Simulation summary

Zr2AuGa [Cmmm] | DFT-r2SCAN | theoretical density 9.743 g/cc | mean nearest-neighbor separation 2.972 Å | unit-cell parameter a 5.951 Å | lattice parameter b 8.086 Å | unit-cell parameter c 3.181 Å | mean distance d_avg of the 12 nearest atoms from the Ga site 3.007 Å
In5P2As2Sb [I-4m2] | DFT-r2SCAN | theoretical density 5.270 g/cc | mean nearest-neighbor separation 2.631 Å | unit-cell parameter a 4.331 Å | unit-cell parameter c 30.50 Å | mean distance d_avg of the 4 nearest atoms from the In site 2.650 Å